Computed values

Q: What does PBEsol give for silver-site cadmium (Cd_Ag) in BaPdAg (space group P-6m2) (1-in-12 replacement)?
A: The substitution energy is -0.4 eV.

Q: What does MACE-MPA-0 (machine-learned potential) give for cobalt-site manganese (Mn_Co) in LaCoC2 (space group Cc) (1-in-8 replacement)?
A: The substitution energy is 0.3 eV.

Q: What does SevenNet-0 (machine-learned potential) give for Te substituting for S in AgPS (space group Pnma) (1 in 8)?
A: The substitution energy is 0.2 eV.

Q: What does HSE06 give for lithium-site zinc (Zn_Li) (3-fold site) in Li2TiTeO6 (space group R3) (1-in-8 replacement) (remark: doubtful: it includes the strain energy of another functional's geometry)?
A: The substitution energy is 2.6 eV.

Q: What does PBEsol give for bismuth-site tin (Sn_Bi) in BaPd4Bi2 (space group P4_2/mnm) (1-in-8 replacement)?
A: The substitution energy is -0.5 eV.

Q: What does r2SCAN+SOC give for silicon-site arsenic (As_Si) (13-fold site) in Zr5Si4 (space group P6_3/mcm) (1-in-16 replacement) (remark: doubtful: it includes the strain energy of another functional's geometry)?
A: The substitution energy is -0.9 eV.

Q: What does HSE06 give for tellurium-site sulfur (S_Te) in AuCu2GeTe4 (space group I-42m) (1-in-16 replacement) (remark: doubtful: it includes the strain energy of another functional's geometry)?
A: The substitution energy is 0.0 eV.

Q: What does PBEsol give for palladium-site tungsten (W_Pd) in A15 V3Pd (1-in-8 replacement)?
A: The substitution energy is 0.1 eV.

Q: What does PET-OMat-S (machine-learned potential) give for nickel-site iron (Fe_Ni) in ScNi4Cd (space group F-43m) (1-in-16 replacement)?
A: The substitution energy is 0.5 eV.

Q: What does PBEsol give for barium-site sodium (Na_Ba) (site 2 of 2) in Ba2ZnO3 (space group C2/c) (1-in-8 replacement) (remark: doubtful)?
A: The substitution energy is 3.9 eV.

Task: estimate the r2SCAN+rVV10 result for vanadium-site aluminum (Al_V) in MgVO3 (space group Cmcm) (1-in-8 replacement) (remark: doubtful: the cell's symmetry or starting geometry may have kept it from a lower structure).
Answer: substitution energy 0.1 eV

Q: What does r²SCAN give for germanium-site lead (Pb_Ge) (site 9 of 13) in Ge13Si3 (space group R3m) (1-in-39 replacement)?
A: The substitution energy is 1.0 eV.

Task: estimate the MACE-MPA-0 (machine-learned potential) result for palladium-site titanium (Ti_Pd) in MnP-type PdSi (space group Pnma) (1-in-16 replacement).
Answer: substitution energy 0.4 eV

Task: estimate the PBEsol result for S substituting for P in IrPTe (space group Pca21) (1 in 8).
Answer: substitution energy 0.9 eV

Task: estimate the r²SCAN result for antimony-site silicon (Si_Sb) in Ti2Ni9Sb (space group P4/mmm) (1-in-4 replacement).
Answer: substitution energy -1.3 eV

Task: estimate the LDA result for Cd substituting for Zn (site 4 of 7) in Zn7S4Se3 (space group Cm) (1 in 14) (remark: doubtful: it includes the strain energy of another functional's geometry).
Answer: substitution energy 0.6 eV

Task: estimate the r2SCAN+D3(BJ)-ATM result for Cd substituting for Ti in Ti2Pd3 (space group C2/m) (1 in 12) (remark: doubtful: it includes the strain energy of another functional's geometry).
Answer: substitution energy 0.4 eV

Task: estimate the AM05 result for antimony-site sulfur (S_Sb) in In3AlAs3Sb (space group Pmm2) (1-in-4 replacement) (remark: doubtful: it includes the strain energy of another functional's geometry).
Answer: substitution energy -0.3 eV

Q: What does r²SCAN give for molybdenum-site calcium (Ca_Mo) in MoP (space group P3m1) (1-in-18 replacement)?
A: The substitution energy is 1.5 eV.

Task: estimate the r2SCAN-L result for aluminum-site tin (Sn_Al) (3-fold site) in BaSr4InAl5 (space group P-6m2) (1-in-20 replacement) (remark: doubtful: it includes the strain energy of another functional's geometry).
Answer: substitution energy -0.7 eV

Q: What does HSE06 give for W substituting for Ta in TaNbMo2C2 (space group P3m1) (1 in 4)?
A: The substitution energy is 1.3 eV.

Q: What does HSE06 give for silver-site palladium (Pd_Ag) in Zr2AgIn (space group P4/mmm) (1-in-8 replacement) (remark: doubtful: it includes the strain energy of another functional's geometry)?
A: The substitution energy is -1.3 eV.

Q: What does OFR2 give for Na substituting for Ta in Ta2Co (space group I4/mcm) (1 in 16) (remark: doubtful: it includes the strain energy of another functional's geometry)?
A: The substitution energy is 3.7 eV.

Q: What does r²SCAN give for arsenic-site antimony (Sb_As) (3-fold site) in Ba2SrIn2As4 (space group P-1) (1-in-16 replacement)?
A: The substitution energy is 0.3 eV.

Q: What does MACE-MPA-0 (machine-learned potential) give for phosphorus-site sulfur (S_P) in Y8GeP3Se4 (space group R-3m) (1-in-6 replacement)?
A: The substitution energy is -0.6 eV.

Q: What does r2SCAN+rVV10 give for chlorine-site sulfur (S_Cl) (site 2 of 2) in Na2CaPbCl6 (space group R3) (1-in-18 replacement)?
A: The substitution energy is 3.1 eV.

Q: What does PBEsol give for indium-site yttrium (Y_In) in thortveitite-type In2Ge2O7 (space group C2/m) (1-in-6 replacement)?
A: The substitution energy is -5.5 eV.

Task: estimate the r2SCAN+D4 result for zinc-site silver (Ag_Zn) in MgHgZn2Se4 (space group I-42m) (1-in-8 replacement).
Answer: substitution energy 2.2 eV

Q: What does r2SCAN+rVV10 give for manganese-site platinum (Pt_Mn) in MnGa4 (space group Im-3m) (1-in-8 replacement) (remark: doubtful)?
A: The substitution energy is 0.6 eV.

Task: estimate the r2SCAN+D3(BJ) result for magnesium-site silver (Ag_Mg) in Mg2Cu3P (space group P6_3/mmc) (1-in-12 replacement).
Answer: substitution energy 0.4 eV

Task: estimate the optB88-vdW result for cobalt-site iridium (Ir_Co) in NbCo4Cu (space group F-43m) (1-in-16 replacement) (remark: doubtful: it includes the strain energy of another functional's geometry).
Answer: substitution energy 0.0 eV

Task: estimate the HSE06 result for P substituting for Mo in 2H-MoTe2 (space group P63/mmc) (1 in 8) (remark: doubtful: it includes the strain energy of another functional's geometry).
Answer: substitution energy 3.4 eV